Computed values

With r2SCAN molecular dynamics, we obtain for the O recoil in InGaZnO4 (IGZO) (layered, Ga/Zn-ordered structure, axes b < a < c, bonded to 1 Ga and 3 In, 182-atom cell at 0 K, kicked along [-0.93 1 -0.13], 51° from pointing at a bonded neighbour, on a line that passes 0.7 Å from the O atom 3.3 Å ahead) (remark: this method missed its lab check in oxides; may be off, as a trajectory didn't conserve energy well; from the kinematics of one head-on collision with a free atom) a minimum H ion energy to give the threshold recoil (for any lasting damage) of 88.3 eV, a minimum He ion energy to give the threshold recoil (for any lasting damage) of 30.8 eV, a minimum B ion energy to give the threshold recoil (for any lasting damage) of 20.5 eV, a minimum F ion energy to give the threshold recoil (for any lasting damage) of 19.8 eV, a minimum Ar ion energy to give the threshold recoil (for any lasting damage) of 24.1 eV and a minimum As ion energy to give the threshold recoil (for any lasting damage) of 34.0 eV. With r2SCAN molecular dynamics, we obtain for the C recoil in hexagonal SiC (silicon carbide) (space group P6_3mc) (4H polytype, on one of the polytype's inequivalent sites, bonded to 4 Si, 192-atom cell at 0 K, kicked about 3° off [10-10], 59° from pointing at a bonded neighbour, on a line that passes 0.7 Å from the Si atom 3.5 Å ahead) (remark: not checked against measurements; from the kinematics of one head-on collision with a free atom) a minimum H ion energy to give the threshold recoil (for any lasting damage) of 109 eV, a minimum He ion energy to give the threshold recoil (for any lasting damage) of 41.5 eV, a minimum B ion energy to give the threshold recoil (for any lasting damage) of 31.2 eV, a minimum F ion energy to give the threshold recoil (for any lasting damage) of 32.8 eV, a minimum Ar ion energy to give the threshold recoil (for any lasting damage) of 43.7 eV and a minimum As ion energy to give the threshold recoil (for any lasting damage) of 65.3 eV. Calculations on the N recoil in Si2N2O (disilicon dinitride oxide) (sinoite structure, axes c < b < a, bonded to 3 Si, 200-atom cell at 0 K, kicked along [0.71 -0.33 1], 32° from pointing at a bonded neighbour, on a line that passes 0.9 Å from the Si atom 1.4 Å ahead) with r2SCAN molecular dynamics (remark: this method missed its lab check in oxides; from the kinematics of one head-on collision with a free atom) yield a minimum H ion energy to give the threshold recoil (for any lasting damage) of 113 eV, a minimum He ion energy to give the threshold recoil (for any lasting damage) of 41.1 eV, a minimum B ion energy to give the threshold recoil (for any lasting damage) of 28.9 eV, a minimum F ion energy to give the threshold recoil (for any lasting damage) of 29.1 eV, a minimum Ar ion energy to give the threshold recoil (for any lasting damage) of 36.9 eV and a minimum As ion energy to give the threshold recoil (for any lasting damage) of 53.5 eV. Calculations on the Sb recoil in cubic AlSb (aluminum antimonide) (space group F-43m) (bonded to 4 Al, 144-atom cell at 0 K, kicked about 3° off [100], 52° from pointing at a bonded neighbour, on a line that passes 2.0 Å from the Al atom 4.7 Å ahead) with r2SCAN molecular dynamics (remark: not checked against measurements; from the kinematics of one head-on collision with a free atom) yield a minimum H ion energy to give the threshold recoil (for any lasting damage) of 384 eV, a minimum He ion energy to give the threshold recoil (for any lasting damage) of 101 eV, a minimum B ion energy to give the threshold recoil (for any lasting damage) of 41.7 eV, a minimum F ion energy to give the threshold recoil (for any lasting damage) of 26.8 eV, a minimum Ar ion energy to give the threshold recoil (for any lasting damage) of 16.8 eV and a minimum As ion energy to give the threshold recoil (for any lasting damage) of 13.3 eV.